Calculations on a neutral N-on-C antisite in Zr3CN2 [I4/mmm] (30-atom cell) with PBE yield an average outward relaxation of the first-neighbor shell around the defect of 0.007 Å and a maximum atomic displacement in the host lattice of 0.017 Å.

Calculations on neutral titanium on the molybdenum site in MoTi [Pm-3m, cubic] (cell size N_atoms = 32) with PBEsol yield an average outward relaxation of the first-neighbor shell around the defect of 0.040 Å and a maximum atomic displacement in the host lattice of 0.055 Å.

Calculations on a neutral vacancy on the sulfur sublattice (next to 3 Mo) in MoS4Ti [P-6m2, hexagonal] (cell size N_atoms = 24) with r2SCAN+D3(BJ) yield an average outward relaxation of the first-neighbor shell around the defect of -0.013 Å and a maximum atomic displacement in the host lattice of 0.065 Å.

Calculations on a neutral vacancy on the palladium sublattice (site 1 of 3) in Pd5PtSi3 [Amm2, orthorhombic] (cell size N_atoms = 36) with r2SCAN yield an average outward relaxation of the first-neighbor shell around the defect of -0.057 Å and a maximum atomic displacement in the host lattice of 0.220 Å.